Simulation summary

GFN1-xTB (tight binding) gives WS3 (space group Pm-3m) a near-Fermi-level density of states (DOS, window half-width ≈ 0.2 eV) of 0.406 states/eV per atom, an average Fermi velocity of 2.751 10⁵ m/s and a relative energy vs. the P6/mmm polymorph of -3.30 meV atom⁻¹.

PBEsol predicts that TiWGe (space group P-62m, no. 189) ((11-20) in-plane biaxial strain of -1%) has a near-Fermi-level density of states (DOS, window half-width ≈ 0.2 eV) of 0.862 states/eV per atom, a strain-induced change in total energy of 2.675 meV atom⁻¹ and an average in-plane stress (tensile positive) of -2.701 GPa.

PBE predicts that NiCuAl (space group I4mm) (+2% biaxial strain in the (100) plane, other dimensions held) has a near-Fermi-level density of states (DOS, window half-width ≈ 0.2 eV) of 0.483 states/eV per atom, an average Fermi velocity of 6.110 10⁵ m/s, a strain-induced change in total energy of 9.691 meV atom⁻¹ and an average in-plane stress (tensile positive) of 5.853 GPa.

PBE predicts that MnRhCd2 (space group Fm-3m) (at 4.5 GPa) has a near-Fermi-level density of states (DOS, window half-width ≈ 0.2 eV) of 0.607 states/eV per atom, an average Fermi velocity of 4.604 10⁵ m/s, a spin polarization P close to the Fermi level of -29.09 % and a largest local magnetic moment (spin contribution) of 3.654 Bohr magnetons.

PBE gives FeMoAs2 (space group Pmn21, no. 31) a near-Fermi-level density of states (DOS, window half-width ≈ 0.2 eV) of 0.583 states/eV per atom, a spin polarization P close to the Fermi level of -56.07 % and a largest local magnetic moment (spin contribution) of 1.933 Bohr magnetons.

WC predicts that hafnium indium carbide MAX phase has a near-Fermi-level density of states (DOS, window half-width ≈ 0.2 eV) of 0.246 states/eV per atom.

PBE predicts that Lu2In3Sn3 (space group Pmm2) has a near-Fermi-level density of states (DOS, window half-width ≈ 0.2 eV) of 0.513 states/eV per atom.

r2SCAN predicts that TiTaO4 (space group P-4m2, no. 115) has a near-Fermi-level density of states (DOS, window half-width ≈ 0.2 eV) of 0.335 states/eV per atom, a spin polarization P close to the Fermi level of 77.48 % and a largest local magnetic moment (spin contribution) of 0.632 Bohr magnetons.